DFT results

Compound, System, Method, Remark, Result
hydroxylated (0001) face of hexagonal wurtzite ZnO with OH in bridging positions at 5.6 groups per nm², "reaction O-H* + Hf(NEtMe)4 → O-Hf(NEtMe)3* + HNEtMe (Hf(NEtMe)4 = tetrakis(ethylmethylamido)hafnium), 1.08 nm² cell, gas at 10 Pa", transition-state theory on r2SCAN+rVV10, this method missed its lab check on sticking probabilities; crowded by its periodic images; includes a rearrangement of the surface; other bonds change too; the polar slab has an unscreened field; with estimated vibrations, "log10 of the net rate per site in s⁻¹, ignoring competing reactions (150 °C) 4.1; log10 of the net rate per site in s⁻¹, ignoring competing reactions (250 °C) 4.1; log10 of the net rate per site in s⁻¹, ignoring competing reactions (350 °C) 4.0; log10 of the net rate per site in s⁻¹, ignoring competing reactions (450 °C) 4.0"
"TiN (100), bare", "reaction [C6H6O3P]* + Ru(tmm)(CO)3 → [C6H6O3P]Ru(tmm)(CO)2* + CO (Ru(tmm)(CO)3 = tricarbonyl(trimethylenemethane)ruthenium) at a full inhibitor layer of phenylphosphonic acid (bound by PhPO3H2 → PC6H6O3* + ½ H2; 4.5 per nm²), 1.78 nm² cell, gas at 10 Pa", transition-state theory on optB88-vdW//r2SCAN+rVV10, "not checked against measurements; from a constrained structure, not a true saddle; its electronic state is in doubt; the final products' energy is unknown; with estimated vibrations", "log10 of the net rate per site in s⁻¹, ignoring competing reactions (150 °C) -63.5; log10 of the net rate per site in s⁻¹, ignoring competing reactions (250 °C) -51.8; log10 of the net rate per site in s⁻¹, ignoring competing reactions (350 °C) -43.8"
amorphous Al2O3 surface with an OH density of 7.2 nm⁻², "reaction O-[C3H9Si]* + InMe3 → O-InMe2* + [C3H9Si]Me (InMe3 = trimethylindium) at a full inhibitor layer of (dimethylamino)trimethylsilane (bound by SiMe3(NMe2) + H* → SiC3H9* + C2H7N; 2.7 per nm²), 1.11 nm² cell, gas at 10 Pa", transition-state theory on rev-vdW-DF2//r2SCAN+rVV10, not checked against measurements; one patch of a glass that a learned potential made; the slab has a lower form; with estimated vibrations, "log10 of the net rate per site in s⁻¹, ignoring competing reactions (150 °C) -17.9; log10 of the net rate per site in s⁻¹, ignoring competing reactions (250 °C) -14.7; log10 of the net rate per site in s⁻¹, ignoring competing reactions (350 °C) -12.5"
OH-terminated monoclinic HfO2(-111) (2.3 terminal and 2.3 bridging OH nm⁻²), "reaction Ru(tmm)(CO)3 → RuC7H6O3* (in which the surface's O-H bond parts; Ru(tmm)(CO)3 = tricarbonyl(trimethylenemethane)ruthenium) at a full inhibitor layer of (dimethylamino)trimethylsilane (bound by SiMe3(NMe2) + H* → SiC3H9* + C2H7N; 3.1 per nm²), less one molecule per cell,, 1.31 nm² cell, gas at 10 Pa", transition-state theory on ωB97M-V//r2SCAN+rVV10, "not checked against measurements; the product can fall back, so it assumes a further step that takes 1 s; the reference layer relaxed to a lower form; with estimated vibrations", "log10 of the net rate per site in s⁻¹, ignoring competing reactions (150 °C) -9.6; log10 of the net rate per site in s⁻¹, ignoring competing reactions (250 °C) -10.7; log10 of the net rate per site in s⁻¹, ignoring competing reactions (350 °C) -11.4"